Computed values

Calculations on CH3CHCHC(ads) → CH2CHCHC(ads) + H(ads) on the Rh(211) surface with rev-vdW-DF2 yield a d_TS(C-H), breaking bond of 1.34 angstrom, a magnitude of the TS imaginary frequency with the slab atoms held fixed of 241 1/cm, a net Bader charge on the adsorbate in the activated complex of -0.35 e and a ZPE correction to the forward barrier of -0.12 eV.
Calculations on the surface reaction CH3N(C)CH3(ads) + O(ads) → CH3N(C)CH2(ads) + OH(ads) on Ru(0001) with rev-vdW-DF2 yield a d_TS(C-H), breaking bond of 1.60 angstrom, a hydrogen-oxygen distance in the activated complex (bond being formed) of 1.09 angstrom, a magnitude of the TS imaginary frequency with the slab atoms held fixed of 693 1/cm, a net Bader charge on the adsorbate in the activated complex of -0.89 e and a ZPE correction to the forward barrier of -0.15 eV.
Calculations on H loss from cyclo[C(CH2CH3)(O)CCHCHCHCH]* to the surface, giving cyclo[C(CH2CH3)(O)CCCHCHCH]* + H*, on Mo(321) with rev-vdW-DF2 yield a d_TS(C-H), breaking bond of 1.51 angstrom, a magnitude of the TS imaginary frequency with the slab atoms held fixed of 1071 1/cm, a net Bader charge on the adsorbate in the activated complex of -2.28 e and a ZPE correction to the forward barrier of -0.20 eV.